First-principles data

Q: What does DFT-r2SCAN give for Re8Ge in No. 139?
A: The density of states within about 0.2 eV of the Fermi level is 0.656 states/eV per atom.

Task: estimate the PBEsol+SOC result for Mg3YTe4 in No. 65.
Answer: density of states within about 0.2 eV of the Fermi level 0.370 states/eV per atom